Computed values

r²SCAN predicts that interstitial carbon at the commensurate interface between Ti(0001) and silicon-terminated CoSi₂(111) (area per solute 0.86 nm², surface cell ratio 7:12, relative rotation 10.9°, residual Ti strain -2.2% / -2.2%) (remark: not checked against measurements; an idealized interface, with no sites tried inside the Ti; the partner has distorted; it's nearly two separate defects in one place; it has slipped into the other material's first layer; the host has moments that may be an artifact; the interface was relaxed in a higher electronic state) has a segregation energy from its most stable form, which pushes one Co off its site into an interstice, in bulk CoSi2 (negative if bound) (most stable site) of -4.46 eV.